With HISS, we obtain for vacant O site in amorphous In–Nb oxide (In:Nb = 5:1) (remark: a learned potential made the glass; leaves out levels buried in the valence band; some of its traps are shallow in r2SCAN, and may ionise in a larger cell) a standard deviation over sites of the occupied Kohn-Sham defect level, charge 0 of 0.42 eV.
Calculations on interstitial H in amorphous In2O3 (in cells of 150 atoms) with HSE06 (relaxed in HSE06) (remark: a learned potential made the glass; not checked against measurements; leaves out levels buried in the valence band; some of its traps are shallow in r2SCAN, and may ionise in a larger cell) yield a standard deviation over sites of the occupied Kohn-Sham defect level, charge -1, hydroxyl beside two trapped electrons of 0.22 eV.
With HSE06 (relaxed in HSE06), we obtain for vacant O site in amorphous In–W–Zn oxide (In:W:Zn = 3:1:2) (remark: a learned potential made the glass; probably too shallow; leaves out levels buried in the valence band; some of its traps are shallow in r2SCAN, and may ionise in a larger cell) a standard deviation over sites of the occupied Kohn-Sham defect level, charge 0 of 0.46 eV.